a free-standing (110) film of 8 cation layers cut from tetragonal (P42/nmc) Hf0.5Zr0.5O2, indexed on a 3.6 × 3.6 × 5.2 Å cell, Hf and Zr in alternate planes, with 2 H2O taken up on each face per 26 Å² cell by r2SCAN on r2SCAN+rVV10 geometries (remark: the same calculation in r2SCAN+rVV10 missed its lab check; the bare film is only metastable; it may have no barrier to the lower form; only metastable) → reaction energy per H₂O taken up by the bare film (negative if exothermic) -1.667 eV
polar o-phase (Pca21) HfO₂ (010) film with 6 layers of metal ions and vacuum on both sides, polar c axis, 1 × (3 O → 2 N) per 26 Å² cell on each surface by r2SCAN on r2SCAN+rVV10 geometries (remark: not checked against measurements; the bare film is only metastable) → oxygen-to-nitrogen exchange reaction energy of the bare film with NH₃, evolving H₂O, per 3 O replaced by 2 N (negative when favoured) 5.060 eV